First-principles data

| Crystal | Symmetry | Case | Theory | Remark | Valence band maximum below the vacuum level [eV] |
|---|---|---|---|---|---|
| Sr5Si2N6 | C2/c, #15 | (1 1 -1) facet | DFT (r2SCAN) | - | 2.1 |
| NiTeO4 | P21/c, #14 | (1 1 -1) facet | DFT (r2SCAN) | - | 7.2 |
| CuInSnS4 | Imma | (110) surface | DFT (r2SCAN) | - | 5.7 |
| PbZrO4 | I41/a, #88 | (0 0 1) facet | DFT (r2SCAN) | - | 7.5 |
| InGeO3 | C2/m, #12 | (2 0 -1) facet | DFT (r2SCAN) | - | 5.7 |
| Zn3Al2Te6 | C2, #5 | (2 0 -1) facet | DFT (r2SCAN) | - | 5.3 |
| Cs4ZnP2 | R-3m, #166 | (0001) facet | r²SCAN+U | - | 1.9 |
| Na3BiMg2O6 | C2/m, #12 | (1 3 1) facet | r²SCAN+rVV10 | - | 4.8 |
| hexagonal Ge2Sb2Te5 | P-3m1 | (0001) surface | r²SCAN+rVV10 | - | 5.2 |
| Ba2ThSe4 | Pbam | (110) surface | r²SCAN+rVV10 | - | 3.5 |
| Cd3ZnS4 | I-42m | (102) surface | r²SCAN+rVV10 | - | 6.3 |
| scheelite-type silver(I) perrhenate | - | (1 1 2) facet | r²SCAN+rVV10 | - | 7.3 |
| Al2SnTe | I-42d, #122 | (1 1 0) facet | r²SCAN+rVV10 | - | 4.8 |
| Mg2ZnO3 | P-3m1, #164 | (10-12) facet | DFT (r2SCAN) | - | 5.2 |
| ZrSnO3 | R-3 | (0001) surface | r²SCAN+rVV10 | - | 5.3 |
| AgMg2InSe4 | Pmn21, #31 | (1 1 0) facet | DFT (r2SCAN) | - | 6.0 |
| CdBeSe2 | I-42d, #122 | (1 0 2) facet | DFT (r2SCAN) | - | 6.1 |
| TlPaO3 | Pm-3m, #221 | (1 0 0) facet | DFT (r2SCAN) | - | 5.5 |
| MnSnF6 | R-3, #148 | (01-12) facet | DFT (r2SCAN) | - | 7.2 |
| BaSm2O4 | Pnma, #62 | (0 0 1) facet | DFT (r2SCAN) | 4f levels left out | 4.8 |
| BaLaFeO4 | I4mm, #107 | (1 0 0) facet | DFT (r2SCAN) | - | 3.8 |
| Ga2GeS | I-42d, #122 | (1 1 0) facet | r²SCAN+rVV10 | - | 5.1 |
| Gd2O3 | Ia-3 | (111) surface | DFT (r2SCAN) | - | 5.4 |
| double perovskite Ca2ScNbO6 | - | (1 0 -1) facet | DFT (r2SCAN) | - | 6.1 |